DFT results

crystal & symmetry & functional & remark & result \\
\hline
Eu₂H₂ICl & #99 & HSE & - & computed Eg^dir 2.59 eV; computed Eg (with SOC) 2.25 eV \\
Ba3Tm2OsO9 & P-3m1 & r²SCAN & - & site-projected moment m(Os), neglecting 4f moments 0.90 μ_B \\
C₈H₄Cu₂IN₅ & #15 & r²SCAN+rVV10 & - & Cu 3d PDOS per atom integrated over occupied states 9.7; DOS-weighted average of E − E_VBM over occupied Cu 3d states -1.23 eV; C 2p PDOS per atom integrated over occupied states 2.5; DOS-weighted average of E − E_VBM over occupied C 2p states -6.09 eV; N 2p PDOS per atom integrated over occupied states 3.1; DOS-weighted average of E − E_VBM over occupied N 2p states -5.94 eV \\
Hf₂ScP₃ & #62 & r²SCAN & - & avg. Bader vol. (Sc) 10.3 Å³; avg. Bader vol. (Hf) 13.3 Å³; avg. Bader vol. (P) 23.8 Å³ \\
RaHBr & #129 & r²SCAN+rVV10 & - & DOS effective mass md* of the conduction band 0.51 m₀; effective conduction band density of states (300 K) 9.1e+18 per cm³; splitting between the lowest and second-lowest conduction bands 0.53 eV; effective mass of a hole (m*h) 1.4 m₀; mdh* 2.5 m₀; VB effective density of states at room temperature 1e+20 per cm³ \\
Ge2VF8 & P-1 & r²SCAN+U+rVV10 & - & Neel temperature 0.68 K; mean-field transition temperature TMF 1.5 K; Curie–Weiss θ -1.1 K; width of the magnon spectrum 0.88 meV; spin-wave velocity along the fastest direction 0.53 km/s; lowest spin-wave speed c_min 0.11 km/s \\
RbFr₂AsCl₆ & #225 & r²SCAN+rVV10 & - & DOS-weighted average of E − E_VBM over occupied Cl 3p states -1.92 eV \\
Sn₂ZnPtBa & #129 & r²SCAN & - & Fermi-level DOS projected onto Ba 5d orbitals (per eV per Ba atom) 0.37; Fermi-level DOS projected onto Pt 5d orbitals (per eV per Pt atom) 0.25; Fermi-level DOS projected onto Zn 3d orbitals (per eV per Zn atom) 0.008; Fermi-level DOS projected onto Sn 5s orbitals (per eV per Sn atom) 0.047; Fermi-level DOS projected onto Sn 5p orbitals (per eV per Sn atom) 0.44 \\
C14H19NO & C2 & r²SCAN+rVV10 & - & N 2p PDOS per atom integrated over occupied states 4.2; DOS-weighted average of E − E_VBM over occupied N 2p states -5.02 eV \\
Ca₂TeS & #166 & r²SCAN+rVV10 & - & main component Vzz of the EFG tensor at Ca 0.135 ×10²¹ V/m²; (Vxx − Vyy)/Vzz at the Ca site 0.00; absolute value of the nuclear quadrupole coupling constant of calcium 0.133 MHz; highest-frequency Ca NQR line 0.028 MHz; main component Vzz of the EFG tensor at Te 7.11 ×10²¹ V/m²; (Vxx − Vyy)/Vzz at the Te site 0.00 \\
AlPd₁₂Mg₃ & #123 & r²SCAN & - & unscreened Drude plasma frequency ħω_p 4.80 eV; smallest principal value of unscreened ħω_p 4.63 eV; plasmonic FOM (−Re ε/Im ε) at 633 nm 0.28; solar absorptance at zero transmittance 33 %; visible transmittance T_vis at a film thickness of 10 nm 24 %; hyperbolic spectral bandwidth Δ(ħω) 0.00 eV \\
SbSe & C2/m & r²SCAN+rVV10 & - & real relative permittivity (n² − k²) at 633 nm 13; ε″(633 nm) 12 \\
Zn₂Ca₂SrSi₂ & #166 & r²SCAN+rVV10 & - & Zn 3d PDOS per atom integrated over occupied states 10; barycentre of the filled part of the Zn 3d band referenced to the Fermi energy -7.67 eV; Si 3p PDOS per atom integrated over occupied states 4.3; barycentre of the filled part of the Si 3p band referenced to the Fermi energy -2.32 eV \\
CuNi & #141 & r²SCAN & metallic, and in good metals electrons carry most of the heat & κel at room temperature from the Wiedemann–Franz relation 110 W m⁻¹ K⁻¹; B/G 2.56; speed of sound (longitudinal) 5.55 km/s; transverse wave speed cT 2.82 km/s; mean acoustic wave velocity 3.16 km/s; Debye temperature 423 K; minimum lattice contribution to the thermal conductivity 1.3 W m⁻¹ K⁻¹ \\
Al₂PtCa & #63 & r²SCAN & - & N(EF) 0.38 per eV per atom \\
Ti11O18 & P1 & HSE & - & computed energy gap 1.45 eV \\